DFT results

trigonal AlB₂N₂P (space group P3m1, trigonal), Si_N center (site 2 of 4), 25% Si | LDA | density of states N(E) averaged over approximately E_F ± 0.4 eV: 0.123 states/eV per atom